Simulation summary

Calculations on Al3P2As (P63mc) with GFN1-xTB (tight binding) yield a wavenumber of the lowest-lying optical phonon at the Brillouin zone centre (negative if imaginary) of 42.37 1/cm.
Calculations on HgZn3S4 (P-43m) with GGA-PBEsol yield a formation energy from the elements of -0.66 eV per atom.
With r²SCAN, we obtain for orthorhombic Ga3Co6Nb2Ta (Immm) an average bond length from Nb to its 8 closest atoms of 2.566 Å.
Calculations on tetragonal InAu2Si3 (P-4m2) with SOGGA yield a V/N of 19.0 Å3/atom.
Calculations on monoclinic V2SiGe (P2_1) with rMGGAC (remark: doubtful: the run may have ended in a false, metastable or unconverged electronic or spin state) yield a DOS near E_F (about ±0.4 eV) of 0.550 states/eV per atom.
With BEEF-vdW, we obtain for tetragonal W2S (P4/nmm) a DOS near E_F (about ±0.2 eV) of 0.577 states/eV per atom.
With GGA-PBEsol, we obtain for hexagonal AuHf4C2P (P-6m2) a wavenumber of the lowest-lying optical phonon at the Brillouin zone centre (negative if imaginary) of 61.43 1/cm, a ρ_ph(300 K) in the ab plane of 23.19 uOhm cm, a phonon-induced electrical resistivity in the c direction at room temperature of 253.9 uOhm cm, a λ of 0.386 and an electron mean free path λ (300 K) of 5.870 nm.
With GGA-PBEsol, we obtain for Li2LuYSe4 (P2/m) a static k value of 18.4.